Computed values

| crystal | space group | case | theory | remark | result |
|---|---|---|---|---|---|
| reaction Cu(cod)* + O* → Cu(cyclo[CH2CH2CHCHCH2CHCHCH])* + OH* on Cu(111) | - | cod: 1,5-cyclooctadiene | harmonic transition-state theory on optB88-vdW//rev-vdW-DF2 | the same calculation in rev-vdW-DF2 missed its lab check on barriers; a lower minimum lies just before the saddle | 200 °C forward rate constant per site at unit coverages, log10(k/s⁻¹) 7.0; 300 °C forward rate constant per site at unit coverages, log10(k/s⁻¹) 8.0; 400 °C forward rate constant per site at unit coverages, log10(k/s⁻¹) 8.7 |
| Sn-on-In substitutional defect near the amorphous Al2O3/amorphous In3GaZn2O8 heterointerface | - | 0.0 Å deep in a-Al2O3, measured from interface 1 | HSE | one site in one model; shallow levels aren't counted | most stable charge state over the full E_F range of the a-In3GaZn2O8 bandgap 1 e |
| SiC | F-43m | substitutional Se on the Si site at the (111) extrinsic stacking fault, net charge 0 e | PBEsol on r2SCAN geometries | not checked against measurements; the charge may not stay on the guest; a lower structure may be missing | segregation energy at the site closest to the fault plane (negative = bound) 0.249 eV |
| amorphous-phase InGaZnO4 | - | In atom (bonded to 6 O; 2.66 Å from the defect) at interstitial H (charge +1; as a hydroxyl; nearest metals Zn at 2.4 Å, Zn at 2.5 Å, Zn at 2.5 Å, In at 2.7 Å and Ga at 2.9 Å) | r²SCAN | not checked against measurements; a learned potential made the glass; without the cell's charged background, about 0.2 eV higher per unit of positive charge; with the core hole its sign may differ | ΔE_B(In 1s, initial state) with respect to the pristine-film In average -0.57 eV; initial-state chemical shift of the In 1s XPS binding energy from the same atom's defect-free value -0.01 eV |
| vertical stack of monolayer BN (top) and polar monolayer CuBiP2Se6 (bottom) | - | commensurate √7×√7/1×1 stack, 19° relative rotation, matching strain applied to the polar layer, its dipole moment directed towards BN, which faces its copper side | rev-vdW-DF2 | not checked against measurements | energy per unit area required to separate the layers 16.09 meV Å⁻²; vertical distance between the nearest atomic planes of adjacent layers 3.420 Å; electrostatic potential offset of the upper vacuum from the lower vacuum 0.479 V |
| gaseous IrMe2 | - | name: dimethyliridium | ωB97M-V without VV10//ωB97X-D3(BJ) | not checked against measurements | α_iso (static, electronic) 11.2 Å³ |
| β-Si3N4(0001) with 6.0 F and 6.0 NH per nm², after replacing 1.3 N per nm² by 3 F each | - | 1.50 nm² cell | r2SCAN+rVV10 | a rebuilt layer, which a real surface needn't reach | mean atoms-in-molecules (AIM) charge by Bader partitioning for added F with Si coordination number 1 -0.87 e; d_F-Si (avg.), added F bound to 1 Si 1.583 Å |
| solution-phase Si-Si bond oxidation of SiF3-SiH3 (Si cluster model, oxidizer: H2O2, solvent: water) | - | 3 additional explicit water molecules, 1 M etchant, stepwise oxidation | DLPNO-CCSD(T)/CBS//B3LYP-D4 plus ωB97M-V/SMD solvation | this method missed its lab check; the change with temperature is unreliable | log10(k_Eyring/s⁻¹) per bond at 80 °C with 1 mol/L etchant 1.6 |
| MgF2(110) | - | reaction Mg* + F* + CH4(g) → Mg(CH3)* + HF(g) at a top Mg atom (originally bonded to 5 F), 1.58 nm² cell | HSE06-D3(BJ)//r2SCAN+rVV10 | not checked against measurements; a state may be metastable | energy change on ligand uptake 3.41 eV |
| reaction MoCp(NO)* → Mo(Cp)* + NO* on Mo(321) | - | - | rev-vdW-DF2 | this method missed its lab check; a lower path, on which other bonds change too, may exist | transition-state energy relative to the adsorbed reactant 0.81 eV |
| gaseous CaCl⁻ | - | anion of: calcium monochloride | ωB97M-V//ωB97X-D3(BJ) | - | ground-state spin multiplicity (2S + 1) 1 |
| isolated neutral N–Ni diatomic system | - | in the lowest electronic state located | scalar-relativistic r2SCAN | - | highest occupied molecular orbital energy at a separation of 0.125 Å -6.52 eV; highest occupied molecular orbital energy at a separation of 0.15 Å -6.11 eV; highest occupied molecular orbital energy at a separation of 0.2 Å -5.51 eV; highest occupied molecular orbital energy at a separation of 0.25 Å -5.49 eV; highest occupied molecular orbital energy at a separation of 0.3 Å -5.64 eV; highest occupied molecular orbital energy at a separation of 0.35 Å -5.79 eV |